Computed values

| Compound | Space group | Case | Theory | Result |
|---|---|---|---|---|
| GeNi3Si3Ta | Pm | +0.75% biaxial strain parallel to (001) | DFT (PBEsol) | lattice constant a 5.704 angstrom; lattice parameter b 2.923 angstrom; cell length c 6.381 angstrom; crystallographic density Dx 8.024 g cm⁻³; mean nearest-neighbour distance 2.360 angstrom; shortest bond length from Ge to its first coordination sphere 2.443 angstrom |
| MnSeTe3Zn3 | Amm2 | under 2 GPa | BLYP | net magnetization 0.6 Bohr magnetons per atom |
| LiPd3 | Pm-3m | - | DFT (PBE) | bulk modulus B 122 GPa |
| Si3Ta2W | Cmcm | - | PET-OMat-S (machine-learned potential) | lowest optical phonon frequency at Γ (imaginary shown as negative) -59.90 1/cm |